First-principles data

r²SCAN+rVV10 with HSE06 band edges gives R-3m RbSmSe2(10-14) on I-42d CuInTe2(110) (remark: 4f levels left out) a ΔE$_v$ (RbSmSe$_2$ relative to CuInTe$_2$) of -1.06 eV and a ΔE$_c$ (RbSmSe$_2$ relative to CuInTe$_2$) of 0.62 eV.
r²SCAN+rVV10 with HSE06 band edges gives monolayer MoS$_2$/Ag(110) (remark: this method failed a lab check: a barrier's change between two contacts, against spectra) a Φ$_{Bn}$ of 0.326 eV and a Φ$_{Bp}$ of 1.752 eV.
r2SCAN gives the α-FeSi$_2$/CdZnTe$_2$(001) contact a specific interface energy γ$_i$ of 1.68 J/m2.
r2SCAN gives a film of Os$_3$Ag on a-Al$_2$O$_3$ (remark: a learned potential made the glass) a vacuum WF of the gate electrode with the dielectric removed of 4.064 eV and a work per unit area to separate the interface without relaxation of 0.917 J/m2.
r²SCAN with HSE06 band edges predicts that TiAl on ZnSe(110) (remark: this method failed a lab check: a barrier's change between two contacts on one III–V crystal; this method failed a lab check: a barrier's change between two nitrides or other such compounds on Si or Ge) has a Φ$_{Bn}$ of 0.67 eV and a Φ$_{Bp}$ of 1.62 eV.
r²SCAN+rVV10 predicts that CaF$_2$(111) deposited on monolayer WSe$_2$ (remark: this method missed its lab check) has a static ε$_{zz}$ of the film (z along the normal) of 6.91.
r2SCAN gives Sb in place of Si at the interface of C54-TiSi2(010) on Si(001) (1.35×10¹⁴ per cm²) (remark: an idealized interface; this method failed its lab check) an electron barrier height of 0.17 eV and a SBH for holes of 0.61 eV.
r²SCAN+rVV10 with HSE06 band edges predicts that AgAlS$_2$(101) on an Ag$_3$AsS$_4$(010) substrate has a ΔE$_v$ (AgAlS$_2$ relative to Ag$_3$AsS$_4$) of -0.19 eV and a ΔE$_c$ (AgAlS$_2$ relative to Ag$_3$AsS$_4$) of 1.41 eV.
r²SCAN+rVV10 gives LaCd(100) deposited on Cu$_2$CdSnTe$_4$(001) a closest atomic contact across the interface of 2.84 angstrom and an interface dipole potential of -2.04 eV.
HSE06 with spin–orbit coupling predicts that In0.8125Ga0.1875Sb/CdS0.125Te0.875 on InSb(110) (remark: a layer has next to no gap; this method failed a lab check: barrier for electrons) has a ΔE$_c$ (CdS$_{0.125}$Te$_{0.875}$ relative to In$_{0.8125}$Ga$_{0.1875}$Sb) of 0.356 eV.
r²SCAN+rVV10 with HSE06 band edges predicts that monolayer ZrS$_3$/Sb(0001) (remark: this method failed a lab check: a barrier's change between two contacts, against spectra) has a Φ$_{Bn}$ of 0.143 eV and a Φ$_{Bp}$ of 1.881 eV.
r²SCAN+rVV10 gives NbP(101) deposited on ZnAl$_2$O$_4$(110) (remark: this method failed a lab check: work of separation) a work of separation of 1.81 J/m2.
r2SCAN gives a film of a-Tb$_{0.7}$Hf$_{0.3}$ON$_{0.43}$ on 4H-SiC (remark: a learned potential made the glass) a mass density of the insulator of 8.293 g cm⁻³ and a high-frequency dielectric constant of the insulator of 4.707.
a dielectric-dependent hybrid with spin–orbit coupling gives PbZrO3/SrSnO3 on PbZrO3(001) a ΔE$_v$ (PbZrO$_3$ relative to SrSnO$_3$) of 1.382 eV, a calculated E$_g$(PbZrO$_3$) of 3.495 eV and a calculated E$_g$(SrSnO$_3$) of 3.918 eV.
r²SCAN+rVV10 with HSE06 band edges gives P42/mnm CrO2(100) on P21/c Pb2O3(10-1) (remark: this method failed a lab check: a barrier's change between two metals on one substrate) a Φ$_{Bn}$ of 0.68 eV and a Φ$_{Bp}$ of 1.30 eV.
r2SCAN predicts that the Pt$_2$Si/Si(111) contact, with segregated Se has a specific interface energy γ$_i$ of 0.43 J/m2.